Task: estimate the HSE06 hybrid DFT result for CoBi2O6 (P-31m).
Answer: largest spin moment on one atom 2.756 μB

Task: estimate the LAK result for Fr2MnI5Cl (I4mm).
Answer: largest spin moment on one atom 3.649 μB

Task: estimate the MGGAC result for MgVO2 (C2/m) (uniaxial strain ∥ [100]: -1%).
Answer: largest spin moment on one atom 2.522 μB

Q: What does LDA+U give for Al3VO4Cl4 (Fmm2)?
A: The largest spin moment on one atom is 1.915 μB.